NaMnF3 in Pnma; r²SCAN+U; maximum local magnetic moment: 4.25 μ_B; μ_0M_s: 0.00 T; energy advantage of parallel spin alignment over the best alternative arrangement: -22 meV per magnetic atom
Sc2CaBC3 in Cmcm, orthorhombic; r²SCAN; maximum local magnetic moment: 0.49 μ_B; μ_0M_s: 0.00 T; energy advantage of parallel spin alignment over the best alternative arrangement: -14 meV per magnetic atom
WVAlO6 in Pbcn, orthorhombic; r²SCAN+U; maximum local magnetic moment: 1.49 μ_B; μ_0M_s: 0.00 T; energy advantage of parallel spin alignment over the best alternative arrangement: -23 meV per magnetic atom
Mg2IrTcO6 in Pc; r²SCAN; maximum local magnetic moment: 1.50 μ_B; μ_0M_s: 0.00 T; modulus of the electron spin polarization P(E_F): 0.00 %; energy advantage of parallel spin alignment over the best alternative arrangement: -24.3 meV per magnetic atom
Cu2AgSr3O6 in Cmcm, orthorhombic; r²SCAN+U; maximum local magnetic moment: 0.54 μ_B; μ_0M_s: 0.00 T
Mn4RbO8 in C2/m, monoclinic; r²SCAN (remark: the magnetic order is undecided); maximum local magnetic moment: 3.14 μ_B; μ_0M_s: 0.30 T; energy advantage of parallel spin alignment over the best alternative arrangement: -42 meV per magnetic atom
FeW2V2B4 in C2/m, monoclinic; r²SCAN (remark: the magnetic order is undecided); maximum local magnetic moment: 1.69 μ_B; μ_0M_s: 0.00 T; modulus of the electron spin polarization P(E_F): 0.00 %; energy advantage of parallel spin alignment over the best alternative arrangement: -2 meV per magnetic atom
D03 Co3Fe; r²SCAN; maximum local magnetic moment: 2.94 μ_B; μ_0M_s: 2.24 T; modulus of the electron spin polarization P(E_F): 71 %; energy advantage of parallel spin alignment over the best alternative arrangement: 290 meV per magnetic atom
Cu2InMoO4 in R-3m; r²SCAN+U; maximum local magnetic moment: 1.79 μ_B; μ_0M_s: 0.00 T; energy advantage of parallel spin alignment over the best alternative arrangement: -22 meV per magnetic atom
TaTiO4 in C2, monoclinic; r²SCAN+U; maximum local magnetic moment: 0.70 μ_B; μ_0M_s: 0.00 T; energy advantage of parallel spin alignment over the best alternative arrangement: -2 meV per magnetic atom
Mn23SbO48 in Cmmm, orthorhombic; r²SCAN+U (remark: the magnetic order is undecided); maximum local magnetic moment: 2.63 μ_B; μ_0M_s: 0.05 T; modulus of the electron spin polarization P(E_F): 3 %; energy advantage of parallel spin alignment over the best alternative arrangement: -14 meV per magnetic atom
CuFeSe2 in P-42m; r²SCAN; maximum local magnetic moment: 3.29 μ_B; μ_0M_s: 0.00 T; energy advantage of parallel spin alignment over the best alternative arrangement: -373 meV per magnetic atom
Co3Ca2SrN3 in P4_2/mmc, tetragonal; r²SCAN; maximum local magnetic moment: 1.43 μ_B; μ_0M_s: 0.00 T; energy advantage of parallel spin alignment over the best alternative arrangement: -265 meV per magnetic atom
Mn2NaGe2 in I4/mmm, tetragonal; r²SCAN; maximum local magnetic moment: 3.76 μ_B; μ_0M_s: 0.00 T; modulus of the electron spin polarization P(E_F): 0.00 %; energy advantage of parallel spin alignment over the best alternative arrangement: -166 meV per magnetic atom
Nb2I5Br in Pmmn, orthorhombic; r²SCAN+rVV10; maximum local magnetic moment: 0.58 μ_B; μ_0M_s: 0.00 T; energy advantage of parallel spin alignment over the best alternative arrangement: -12 meV per magnetic atom
Co2KSb2 in I4/mmm, tetragonal; r²SCAN; maximum local magnetic moment: 1.61 μ_B; μ_0M_s: 0.00 T; modulus of the electron spin polarization P(E_F): 0.00 %